With PBEsol, we obtain for the cesium copper fluoride Cs2CuF6 (Fm-3m) (under biaxial strain of -1.5% in the (001) plane) a calculated density of 4.276 g/cm³ and a ⟨dNN⟩ of 2.119 Å.
Calculations on rock-salt ScAs (Fm-3m) (+2% biaxial strain in the (001) plane) with PBE yield a calculated density of 4.661 g/cm³, a ⟨dNN⟩ of 2.726 Å, a d_min(As–first shell) of 2.726 Å, a longest As–neighbour distance in the first coordination sphere of 2.799 Å and an out-of-plane strain normal to (001) of -0.659 %.
With PBE, we obtain for the indium gallium aluminum nitride InGa4AlN6 (Cm) a calculated density of 5.725 g/cm³, a ⟨dNN⟩ of 1.954 Å, a unit-cell parameter a of 5.651 Å, a length of lattice vector b of 9.783 Å, a lattice parameter c of 5.296 Å and a β (conventional cell) of 90.06 deg.
With PBEsol, we obtain for ScZrPt4 (F-43m) a calculated density of 14.90 g/cm³, a ⟨dNN⟩ of 2.772 Å, a unit-cell parameter a of 7.421 Å and an average distance from the Pt site to its 6 nearest neighbors of 2.624 Å.
With PBE, we obtain for ordered AlAs0.5P0.5 (R3m) a calculated density of 2.994 g/cm³, a ⟨dNN⟩ of 2.410 Å, a unit-cell parameter a of 3.972 Å, a lattice parameter c of 19.47 Å and an average distance from the P site to its 4 nearest neighbors of 2.407 Å.
Calculations on LaScSb4 (Amm2) with PBE yield a calculated density of 6.773 g/cm³, a ⟨dNN⟩ of 3.147 Å, a unit-cell parameter a of 4.421 Å, a length of lattice vector b of 4.456 Å, a lattice parameter c of 16.70 Å and an average distance from the La site to its 10 nearest neighbors of 3.395 Å.
With PBEsol, we obtain for Mo2HfCN2 (P3m1) (at 2 GPa) a calculated density of 9.337 g/cm³, a ⟨dNN⟩ of 2.062 Å and an average distance from the Mo site to its 4 nearest neighbors of 2.071 Å.
With PBE+D3(BJ), we obtain for ordered GaTe0.25Se0.25S0.5 (P3m1) (remark: doubtful) a calculated density of 4.730 g/cm³.
Calculations on Ge3S2Se (P-3m1) with r2SCAN yield a calculated density of 4.883 g/cm³, a ⟨dNN⟩ of 2.723 Å, a unit-cell parameter a of 3.870 Å, a lattice parameter c of 9.466 Å and an average distance from the Ge site to its 6 nearest neighbors of 2.736 Å.
Calculations on strontium metavanadate (SrV2O6) (Fm-3m) with r2SCAN yield a calculated density of 4.532 g/cm³, a ⟨dNN⟩ of 1.956 Å, a unit-cell parameter a of 7.479 Å and an average distance from the Sr site to its 12 nearest neighbors of 2.644 Å.
Calculations on the yttrium antimonide YSb2 (P6/mmm) with PBEsol yield a calculated density of 7.045 g/cm³, a ⟨dNN⟩ of 3.113 Å, a unit-cell parameter a of 5.345 Å, a lattice parameter c of 3.167 Å and an average distance from the Sb site to its 3 nearest neighbors of 3.086 Å.
Calculations on Ni2PBr (P-6m2) with rev-vdW-DF2 yield a calculated density of 5.161 g/cm³, a ⟨dNN⟩ of 2.248 Å, a unit-cell parameter a of 3.779 Å, a lattice parameter c of 17.82 Å and an average Ni-site bond length (first coordination sphere) of 2.267 Å.